InP(110) (clean surface), surface In atom (bonded to 3 P, and to C of the adsorbate; 0.1 Å below the adsorbate-free surface's top heavy atom) beside reacted GaMe3 (split into C2H6Ga (on P) and CH3 (on In)), coverage 0.68 per nm² by r2SCAN+rVV10 (remark: other products may be lower) → shortest bond length In-P 2.55 Å, longest bond length In-P 2.67 Å, bond length In-C (to the adsorbate) 2.17 Å